Task: estimate the HISS result for V_O defect in amorphous InGaZnO4 (168-atom sample no. 5, Fermi level at the conduction band minimum, against ½O2) (remark: a learned potential made the glass; not checked against measurements; corrected for the glass's own relaxation).
Answer: formation energy at the most stable site (charge +2) 3.47 eV